First-principles data

Task: estimate the r²SCAN result for Ni10ZnP3 (P-3m1).
Answer: electrons per atom (filled shells, Ni 3d) 8.9, band centre from the Fermi level (filled shells, Ni 3d) -2.19 eV, electrons per atom (filled shells, Zn 3d) 10, band centre from the Fermi level (filled shells, Zn 3d) -7.15 eV, electrons per atom (filled shells, P 3p) 3.8 and band centre from the Fermi level (filled shells, P 3p) -6.11 eV

Q: What does r²SCAN give for Al₄Gd₄O₁₁ (Pm, no. 6)?
A: The electrons per atom (filled shells, O 2p) is 5.0 and the band centre from the valence band top (filled shells, O 2p) is -5.69 eV.

Q: What does r²SCAN give for AlNi₆Zr (P4/mmm, no. 123)?
A: The electrons per atom (filled shells, Zr 4d) is 3.3, the band centre from the Fermi level (filled shells, Zr 4d) is -3.09 eV, the electrons per atom (filled shells, Ni 3d) is 8.9, the band centre from the Fermi level (filled shells, Ni 3d) is -1.96 eV, the electrons per atom (filled shells, Al 3p) is 2.5 and the band centre from the Fermi level (filled shells, Al 3p) is -4.27 eV.

Task: estimate the r²SCAN result for SnInPd₄Y₂ (P3̄m1, no. 164).
Answer: electrons per atom (filled shells, In 5p) 2.2, band centre from the Fermi level (filled shells, In 5p) -2.75 eV, electrons per atom (filled shells, Sn 5s) 1.4, band centre from the Fermi level (filled shells, Sn 5s) -7.90 eV, electrons per atom (filled shells, Sn 5p) 2.9 and band centre from the Fermi level (filled shells, Sn 5p) -3.00 eV

Q: What does r²SCAN give for GaNiHfLi (F4̄3m, no. 216)?
A: The electrons per atom (filled shells, Hf 5d) is 3.3, the band centre from the valence band top (filled shells, Hf 5d) is -1.86 eV, the electrons per atom (filled shells, Ni 3d) is 8.8, the band centre from the valence band top (filled shells, Ni 3d) is -1.95 eV, the electrons per atom (filled shells, Ga 4s) is 1.1 and the band centre from the valence band top (filled shells, Ga 4s) is -6.70 eV.

Task: estimate the r²SCAN result for Ir₁₂BaB₆ (R3̄m, no. 166).
Answer: electrons per atom (filled shells, Ba 5p) 6.0, band centre from the Fermi level (filled shells, Ba 5p) -12.73 eV, electrons per atom (filled shells, Ir 5d) 7.8, band centre from the Fermi level (filled shells, Ir 5d) -3.80 eV, electrons per atom (filled shells, B 2p) 2.6 and band centre from the Fermi level (filled shells, B 2p) -5.37 eV

Q: What does r²SCAN give for SnPdSb (F4̄3m, no. 216)?
A: The electrons per atom (filled shells, Sb 5s) is 1.7, the band centre from the Fermi level (filled shells, Sb 5s) is -9.36 eV, the electrons per atom (filled shells, Sb 5p) is 3.2 and the band centre from the Fermi level (filled shells, Sb 5p) is -3.56 eV.

Task: estimate the r2SCAN+rVV10 result for TlSbBr6 (C2/c).
Answer: electrons per atom (filled shells, Br 4p) 5.3 and band centre from the valence band top (filled shells, Br 4p) -1.49 eV